1. amorphous In-Ga-Zn oxide (In:Ga:Zn = 1:2:1), In atom (bonded to 5 O; to 6 O without the defect; 3.66 Å from the defect) at an O vacancy (charge +2; the missing O was bonded to 1 Ga and 3 Zn; nearest metals Zn at 2.2 Å, Zn at 2.4 Å, Ga at 2.7 Å, Zn at 2.9 Å and In at 3.5 Å): LAK on r2SCAN geometries (remark: such values missed their lab check, which had only other elements; a learned potential made the glass; the sign means little, as η is near 1) ¹¹⁵In nuclear quadrupole coupling constant (C_Q) -155 MHz
2. interstitial H in amorphous In-Ga-Zn oxide (In:Ga:Zn = 5:1:6), mean over sites: DD-PBE0 (remark: a learned potential made the glass; not checked against measurements; some of its traps are shallow in r2SCAN, and may ionise in a larger cell) ΔE(hydride → OH beside 2 trapped e⁻, q = -1) -0.48 eV
3. gaseous Zn(SiH3)Cl: ωB97X-D3(BJ) dipole moment μ 2.04 D
4. O vacancy near the Si4O5N2-on-Si(001) interface after F addition to the defect, at a depth of 0.3 Å in amorphous Si4O5N2 from interface 1: HSE06 (remark: one site in one model; its depth differs with its charge; not checked against measurements) fluorine binding energy referenced to the free atom for a Fermi level at the silicon valence band edge (positive when bound) 4.85 eV
5. monoclinic HfO2, space group P21/c, with Ba on 6.25% and Mo on 6.25% of cation sites, zero external stress, random alloy modelled by one Hf28Ba2Mo2O64 SQS: PBEsol (remark: not checked against measurements) shortest axis of the pseudocubic unit cell 5.167 Å, intermediate pseudocubic lattice parameter 5.176 Å, longest pseudocubic lattice parameter 5.377 Å
6. wurtzite Al0.67Sc0.33N containing 8.33 at.% gallium relative to total cations, zero external stress, random alloy modelled by one Al28Sc16Ga4N48 SQS: LDA a-axis lattice parameter 3.248 Å, c-axis length 4.951 Å
7. CH2C(N)CH2O_ads on copper (111): rev-vdW-DF2 d_min(C–Cu), adsorbate C to surface Cu 2.18 Å, d_min(N–Cu), adsorbate N to surface Cu 1.92 Å, d_min(O–Cu), adsorbate O to surface Cu 2.00 Å, r_max(C–H), adsorbate-internal bonds 1.11 Å, largest C-C bond length inside the adsorbate 1.54 Å, d(C–N) in the adsorbate 1.34 Å
8. bare Ru(0001) versus amorphous HfO2 with 6.7 OH per nm², initial uptake of (cyclopentadienyl)tris(dimethylamido)hafnium after the inhibitor acetylacetone (enol) (100 Pa; a full layer wherever it stays), precursor at 10 Pa: transition-state theory on rev-vdW-DF2//r2SCAN+rVV10 (no better than guessing on published processes) (remark: this method missed its lab check on sticking probabilities; first steps on ideal surfaces, not a film's selectivity; one patch of a glass that a learned potential made; this approach missed its lab check on selectivity; uptake on HfO2 is rough) log10(R_Ru(0001)/R_HfO2) for uptake at 150 °C 21.6, log10(R_Ru(0001)/R_HfO2) for uptake at 250 °C 17.5
9. GaF3(01-12) with one added GaF3 unit, reaction Ga* + F* + SiCl4(g) → GaCl* + SiFCl3(g) at the added Ga atom (originally bonded to 6 F), cell area 2.01 nm²: RPBE//r2SCAN+rVV10 (remark: not checked against measurements) ligand uptake energy (negative = exothermic) -0.79 eV
10. gaseous OsI2, name: osmium diiodide: ωB97M-V without VV10//ωB97X-D3(BJ) μ 0.00 D
11. gaseous Sn(OMe), name: methoxotin: PBE0-D3(BJ)//ωB97X-D3(BJ) (remark: not checked against measurements) IE_v 6.76 eV, ionization energy (adiabatic) 6.45 eV, vertical electron affinity 0.84 eV, adiabatic electron affinity 1.00 eV, VDE (anion) 1.07 eV
12. monoclinic zirconium(IV) oxide (space group P2_1/c), La-for-Zr substitution, charge 0, spin 1/2, about C1 symmetry, nucleus: La with 7 O at 2.25 to 2.44 Å, part of the defect, 2.37 Å from the atom with the most spin: HSE06 (remark: a lower, rearranged state exists; the isotropic part lacks core polarization) ¹³⁹La isotropic hyperfine coupling constant 123 MHz, anisotropic ¹³⁹La hyperfine coupling constant b (A∥ = a + 2b) 38.9 MHz
13. cleavage of RhH(PF3)* into RhH* and PF3* on MnP-type RhSi(011) terminated by Si (axis convention b < a < c): optB88-vdW//rev-vdW-DF2 (remark: this method puts whole depositions too far uphill) surface reaction energy ΔE, each adsorbate in its own cell 0.70 eV
14. gaseous POBr3, name: tribromooxophosphorus: ωB97M-V//ωB97X-D3(BJ) energy of the relaxed cation relative to the cation at the neutral geometry -0.58 eV, ΔE_relax (anion, neutral geometry → anion geometry) -1.24 eV
15. PH on Ni/Si-terminated NiSi(111): optB88-vdW//rev-vdW-DF2 (remark: the same calculation in rev-vdW-DF2 missed its lab check) E_form using PH3 gas and H2 gas as references -0.86 eV
16. gas-phase electron-impact dissociative ionization e + Sn(SiH3)2 → Sn(SiH3)⁺ + SiH3 + 2e: ωB97M-V//ωB97X-D3(BJ) (remark: not checked against measurements) 0 K thermochemical limit for the reaction 9.33 eV